Computed values

1. Al_C at a C dangling-bond site backed by three Si atoms near the SiO2/4H-SiC{0001} interface, depth 0.9 Å in the 4H-SiC, SiO2 on C-face (000-1), interface 2: TASK (remark: one site in one model; shallow levels aren't counted; includes a wider rearrangement of the stack; its depth differs with its charge) thermodynamically stable charge state with EF at the 4H-SiC valence band maximum 3 e, lowest-formation-energy charge state at the 4H-SiC conduction band minimum -1 e